Relaxed structures from a DFT study of these cases:
- the reaction Ba* + PMe3(g) → Ba(PMe3)* at a top Ba atom (originally bonded to 7 F) on BaF2(111)
- the reaction Ba(PMe3)* + 2 F* → Ba vacancy + BaF2(PMe3)(g) at a top Ba atom (originally bonded to 7 F) on BaF2(111)
- the reaction Ba* + 2 F* → Ba vacancy + BaF2(g) at a top Ba atom (originally bonded to 7 F) on BaF2(111)
- the reaction Ba* + 2 F* + PMe3(g) → Ba vacancy + BaF2(PMe3)(g) at a top Ba atom (originally bonded to 7 F) on BaF2(111)
- the etch reaction BaF2(s) + PMe3(g) → BaF2(PMe3)(g) of bulk BaF2 (Fm-3m)
- a top Ba atom (originally bonded to 7 F) carrying 1 PMe3 on BaF2(111)

They can include metastable forms and reference structures, such as a clean host or a free molecule. Learned potentials proposed many of the starting structures, and made any amorphous part.

A slab (Ba27C3F54H9P), relaxed in r2SCAN+rVV10 with the first 18 atoms held:
94
Lattice="13.0726 0 0 6.5363 11.3212 0 0 0 27.5" pbc="T T F"
F 0 -0.001 6
F 4.357 -0.001 6
F 8.715 -0.001 6
F 2.179 3.773 6
F 6.536 3.773 6.001
F 10.894 3.773 6.001
F 4.357 7.547 6.001
F 8.715 7.547 6.001
F 13.072 7.547 6
Ba 4.357 2.515 6.801
Ba 8.715 2.515 6.802
Ba 13.072 2.515 6.801
Ba 6.536 6.289 6.801
Ba 10.893 6.289 6.801
Ba 15.251 6.289 6.801
Ba 8.715 10.063 6.801
Ba 13.072 10.063 6.801
Ba 17.43 10.063 6.801
F 2.178 1.257 7.702
F 6.537 1.258 7.709
F 10.892 1.258 7.709
F 4.358 5.031 7.71
F 8.715 5.031 7.711
F 13.071 5.032 7.709
F 6.536 8.804 7.709
F 10.894 8.804 7.709
F 15.251 8.805 7.695
F 4.36 2.516 9.438
F 8.715 2.517 9.439
F 13.069 2.517 9.438
F 6.538 6.288 9.44
F 10.891 6.288 9.44
F 15.251 6.287 9.435
F 8.715 10.059 9.438
F 13.07 10.064 9.435
F 17.431 10.064 9.435
Ba 2.178 1.257 10.336
Ba 15.251 8.805 10.331
Ba 6.539 1.257 10.353
Ba 10.89 1.257 10.353
Ba 4.358 5.034 10.351
Ba 8.715 5.031 10.352
Ba 13.071 5.034 10.353
Ba 6.534 8.802 10.352
Ba 10.896 8.802 10.352
F 0 0 11.253
F 4.356 0 11.253
F 2.178 3.772 11.253
F 6.536 3.773 11.268
F 10.893 3.774 11.269
F 8.714 7.546 11.269
F 13.074 7.548 11.264
F 17.427 7.548 11.263
F 15.251 11.318 11.264
F 15.251 8.805 12.94
F 2.178 1.256 12.974
F 6.542 1.253 12.996
F 10.887 1.253 12.997
F 4.356 5.039 12.997
F 8.715 5.031 13.002
F 13.073 5.039 12.996
F 6.528 8.802 12.996
F 10.9 8.802 12.997
Ba 0.01 0.005 13.884
Ba 4.346 0.005 13.884
Ba 2.178 3.76 13.882
Ba 6.536 3.773 13.901
Ba 10.893 3.773 13.9
Ba 8.714 7.547 13.9
Ba 13.098 7.562 13.91
Ba 17.405 7.562 13.909
Ba 15.251 11.29 13.91
F 4.358 2.515 14.708
F 8.714 2.501 14.715
F 13.071 2.515 14.708
F 15.25 6.213 14.741
F 6.524 6.296 14.715
F 10.906 6.296 14.716
F 8.714 10.062 14.708
F 13.007 10.1 14.741
F 17.494 10.101 14.742
P 15.255 8.798 16.561
H 13.806 6.928 17.104
H 16.712 6.932 17.095
H 12.915 8.467 17.116
H 17.598 8.475 17.102
H 14.364 10.984 17.123
H 16.142 10.987 17.119
C 13.846 7.976 17.409
C 16.671 7.98 17.4
C 15.255 10.424 17.417
H 13.935 8.019 18.497
H 16.589 8.023 18.489
H 15.258 10.32 18.505

A slab (Ba27C3F54H9P), relaxed in r2SCAN+rVV10 with the first 18 atoms held:
94
Lattice="13.0726 0 0 6.5363 11.3212 0 0 0 27.5" pbc="T T F"
F 0 -0.001 6
F 4.357 -0.001 6
F 8.715 -0.001 6
F 2.179 3.773 6
F 6.536 3.773 6.001
F 10.894 3.773 6.001
F 4.357 7.547 6.001
F 8.715 7.547 6.001
F 13.072 7.547 6
Ba 4.357 2.515 6.801
Ba 8.715 2.515 6.802
Ba 13.072 2.515 6.801
Ba 6.536 6.289 6.801
Ba 10.893 6.289 6.801
Ba 15.251 6.289 6.801
Ba 8.715 10.063 6.801
Ba 13.072 10.063 6.801
Ba 17.43 10.063 6.801
F 2.179 1.257 7.706
F 6.536 1.257 7.707
F 10.893 1.258 7.705
F 4.357 5.031 7.71
F 8.715 5.031 7.706
F 13.072 5.03 7.704
F 6.536 8.805 7.709
F 10.893 8.806 7.705
F 15.251 8.805 7.71
F 4.358 2.516 9.437
F 8.713 2.514 9.436
F 13.073 2.514 9.435
F 6.537 6.287 9.437
F 10.892 6.289 9.435
F 15.249 6.287 9.436
F 8.713 10.063 9.437
F 13.072 10.062 9.438
F 17.429 10.065 9.436
Ba 2.18 1.258 10.345
Ba 6.535 1.256 10.347
Ba 10.893 1.257 10.345
Ba 8.714 5.03 10.347
Ba 13.071 5.028 10.343
Ba 10.891 8.806 10.342
Ba 4.357 5.036 10.355
Ba 6.531 8.802 10.353
Ba 15.257 8.801 10.354
F 0.001 0.001 11.256
F 2.177 3.773 11.26
F 6.535 3.772 11.262
F 10.893 3.772 11.256
F 4.357 7.547 11.253
F 8.715 7.546 11.259
F 13.07 7.546 11.251
F 10.894 11.32 11.261
F 15.251 11.32 11.26
F 2.184 1.26 12.989
F 6.535 1.251 12.992
F 10.893 1.264 12.985
F 4.35 5.028 13.002
F 8.722 5.025 12.987
F 13.065 5.024 12.982
F 6.539 8.809 12.997
F 10.891 8.809 12.985
F 15.249 8.803 13.004
Ba 0.006 0.003 13.886
Ba 4.357 -0.001 13.896
Ba 8.716 -0.001 13.891
Ba 2.177 3.772 13.893
Ba 6.536 3.771 13.895
Ba 10.892 3.771 13.892
Ba 4.365 7.545 13.941
Ba 8.713 7.547 13.893
Ba 13.061 7.542 13.873
F 4.356 2.512 14.707
F 8.714 2.51 14.71
F 13.073 2.517 14.708
F 6.564 6.271 14.683
F 10.894 6.288 14.704
F 15.199 6.278 14.713
F 8.718 10.065 14.705
F 13.071 10.051 14.716
F 17.439 10.107 14.699
H 14.724 9.121 16.432
H 16.036 10.174 16.972
H 14.851 6.259 17.239
C 15.47 9.273 17.215
P 16.649 7.864 17.285
C 15.575 6.558 17.997
H 16.18 5.683 18.245
H 14.95 9.419 18.166
H 18.237 9.218 18.531
C 17.622 8.348 18.766
H 15.055 6.895 18.897
H 5.216 7.532 19.047
H 16.978 8.588 19.616
